PtF6(ads) → PtF5(ads) + F(ads) on Si-terminated PtSi(011), axes b < a < c, at an Cl precoverage of 5.7 nm⁻², in-plane cell area 1.58 nm²
functional: harmonic transition-state theory on optB88-vdW//rev-vdW-DF2
remark: the same calculation in rev-vdW-DF2 missed its lab check on clean surfaces' barriers; the surface itself rearranges; the layer rearranges into a higher form than its reference, and a lower one may exist; an adsorbed state may be short-lived; no saddle, as the path falls straight to the products; may be too fast, as any rise to the separated fragments isn't counted; further bonds break past the saddle
log10 kf(200 °C) in s⁻¹: 13.0
log10 kf(300 °C) in s⁻¹: 13.1
log10 kf(400 °C) in s⁻¹: 13.1

the reaction Al(N(CH3)2)(C2H5)* → Al(C2H5)* + N(CH3)2* on Al-terminated D023-ZrAl3(110)
functional: harmonic transition-state theory on r²SCAN+rVV10//rev-vdW-DF2
remark: the same calculation in rev-vdW-DF2 missed its lab check on barriers
log10 kf(200 °C) in s⁻¹: 5.5
log10 kf(300 °C) in s⁻¹: 7.0
log10 kf(400 °C) in s⁻¹: 8.0
common logarithm of the rate constant of the back reaction in s⁻¹ per site, at 300 °C and unit coverages: 5.2

the reaction Mo(acac)3* → Mo(CH3C(O)CC(CH3)O)(acac)2* + H* on Mo(110) precovered with 14.3 Zn per nm², 1.75 nm² cell, acac: acetylacetonate
functional: harmonic transition-state theory on rev-vdW-DF2
remark: this method missed its lab check on clean surfaces' barriers; may be too fast, as any rise to the separated fragments isn't counted
log10 kf(200 °C) in s⁻¹: -5.0
log10 kf(300 °C) in s⁻¹: -2.1
log10 kf(400 °C) in s⁻¹: -0.1
log10 of the reaction probability per incident gas molecule at 300 °C: -16.5

reaction Rh(EtCp)(chd)* + O* → Rh(EtCp)* + cyclo[CH(O)CHCH2CH2CHCH]* on Rh(211) precovered with 7.9 O per nm², 1.78 nm² cell, chd: 1,3-cyclohexadiene
functional: harmonic transition-state theory on rev-vdW-DF2
remark: this method missed its lab check on clean surfaces' barriers; the layer rearranges into a higher form than its reference, and a lower one may exist; an adsorbate's ring lies on the surface, and has nearly left its metal; the barrier may be too high, as the path starts above the reactants' lowest state; the barrier may be too low, as DFT didn't follow the whole path; DFT didn't follow the whole path; may be too fast, as any rise to the separated fragments isn't counted
log10(kf/s⁻¹) at 200 °C, per site at unit coverages: -17.2
log10(kf/s⁻¹) at 300 °C, per site at unit coverages: -11.9
log10(kf/s⁻¹) at 400 °C, per site at unit coverages: -8.2

elementary step Ir(CH2CHCH2)3* + * → Ir(CH2CHCH2)2* + CH2CHCH2* on Ir(100)
functional: harmonic transition-state theory on optB88-vdW//rev-vdW-DF2
remark: the same calculation in rev-vdW-DF2 missed its lab check on barriers
log10 kf(200 °C) in s⁻¹: 7.3
log10 kf(300 °C) in s⁻¹: 8.3
log10 kf(400 °C) in s⁻¹: 9.0
common logarithm of the rate constant of the back reaction in s⁻¹ per site, at 300 °C and unit coverages: -27.2
log10 of the reaction probability per incident gas molecule at 300 °C: 0.0

reaction Hf(N(CH3)2)3(Cp)* + H* → Hf(N(CH3)2)2(Cp)* + HN(CH3)2* on Hf/N-terminated HfN(100)
functional: harmonic transition-state theory on optB88-vdW//rev-vdW-DF2
remark: the same calculation in rev-vdW-DF2 missed its lab check on barriers; a lower path, on which other bonds change too, may exist; only an estimate, as no saddle converged
log10(kf/s⁻¹) at 200 °C, per site at unit coverages: -17.3
log10(kf/s⁻¹) at 300 °C, per site at unit coverages: -11.6
log10(kf/s⁻¹) at 400 °C, per site at unit coverages: -7.7
common logarithm of the rate constant of the back reaction in s⁻¹ per site, at 300 °C and unit coverages: -14.5

the reaction CH2NH2* → CH2* + NH2* on Al/Cu-terminated θ-CuAl2(101)
functional: harmonic transition-state theory on RPBE//rev-vdW-DF2
log10 kf(200 °C) in s⁻¹: 1.7
log10 kf(300 °C) in s⁻¹: 3.9
log10 kf(400 °C) in s⁻¹: 5.5
common logarithm of the rate constant of the back reaction in s⁻¹ per site, at 300 °C and unit coverages: -1.0

reaction Mo(N(CH3)2)4* → Mo(CH3NCH2)(N(CH3)2)3* + H* on Si-terminated tetragonal MoSi2(112) precovered with 4.8 H per nm², in-plane cell area 1.65 nm²
functional: harmonic transition-state theory on r²SCAN+rVV10//rev-vdW-DF2
remark: the same calculation in rev-vdW-DF2 missed its lab check on clean surfaces' barriers; the surface itself rearranges; may be too fast, as any rise to the separated fragments isn't counted
log10 kf(200 °C) in s⁻¹: 5.1
log10 kf(300 °C) in s⁻¹: 6.6
log10 kf(400 °C) in s⁻¹: 7.6